When rhombohedral Sn₃TeSe₅ (space group R3) (biaxially strained by +1.5% in the (0001) plane, cell otherwise fixed) is calculated with rVV10, the energy relative to the unstrained structure is 3.936 meV per atom and the direction-averaged in-plane stress σ_ip (positive for tension) is 1.471 GPa.
When SrCa3Hg8 (space group Cm) is calculated with DFT-PBEsol, the atomic volume is 25 A^3/atom.
We ran MACE-MPA-0 (machine-learned potential) on Pt3Au2 (space group R-3m) (+3% shear strain between [11-20] and [0001]) and found that its lowest zone-centre optic mode frequency (negative when imaginary) is 29.49 cm^-1.
We ran r2SCAN+D3(BJ) on orthorhombic diantimony triselenide (biaxially strained by -3% in the (100) plane, cell otherwise fixed) and found that its calculated band-gap energy is 0.9 eV. In experiments on unstrained Sb2Se3 (Pnma), the band gap is 1.2 eV (300 K).
When hexagonal Pt₃Ta₄ (space group P6/mmm) (lattice fixed to that of Ta₄Co₃) is calculated with HSE12s+SOC, the calculated band-gap energy is 0.0 eV.
We ran rVV10 on monoclinic BiSb₃Se₆ (space group Cm) and found that its ρ is 5.930 g/cc, its average nearest-neighbor distance is 2.863 Å, its unit-cell edge length a is 21.05 Å, its cell length b is 4.134 Å, its c lattice constant is 7.174 Å and its lattice angle β of the conventional cell is 109.9 deg.
We ran MACE-MPA-0 (machine-learned potential) on orthorhombic Li₂NaSe₃S₆ (space group Imm2) (remark: doubtful: it relaxed to a cell whose proportions differ from the given one's by over 8%) and found that its maximum zone-centre phonon frequency ω_max of the modelled cell is 367.2 cm^-1 and its enthalpy of mixing ΔH_mix from the Imm2 end members NaLi₂Se₉ and NaLi₂S₉ is 13.64 meV per atom.
When Al2PSb (space group Pmc21) (+2.4% uniaxial strain along [001], other dimensions held) is calculated with DFT (r2SCAN), the calculated smallest direct gap is 1.206 eV.
When RbNaZnS2 (space group C2/c) (+5.4% shear strain between [010] and [100]) is calculated with hybrid DFT (HSE06), the calculated band-gap energy is 3.4 eV.
When trigonal Mg₃HgSTe₃ (space group P3m1) is calculated with DFT-PBEsol (remark: without LO-TO splitting), the highest phonon wavenumber at q = 0 (without LO–TO splitting) is 356 cm^-1.
When Ar (space group P63/mmc) (at 3 GPa) is calculated with SCAN+rVV10, the atomic volume is 26 A^3/atom.
We ran EAM (force field) on orthorhombic Nb (columbium) (space group Fddd) (under biaxial strain of +0.75% in the (010) plane) (remark: without LO-TO splitting) and found that its highest phonon wavenumber at q = 0 (without LO–TO splitting) is 183 cm^-1.
We ran DFT (LDA) on tetragonal MgK₂SiS₄ (space group I4̄2m) and found that its electron effective mass is 0.29 m_e.
We ran mBEEF on trigonal Cu₉Pd₂Li (space group P3̄m1) and found that its atomic volume is 12 A^3/atom.
We ran PET-MAD-S 1.6 (machine-learned potential) on HfMoSn (space group I4/mmm) (remark: doubtful: the cell is unstable against strain in DFT) and found that its K_0 is 115 GPa.
When tetragonal CuAuSrSi₂ (space group I4̄m2) is calculated with DFT (r2SCAN) (remark: without LO-TO splitting), the highest phonon wavenumber at q = 0 (without LO–TO splitting) is 364 cm^-1.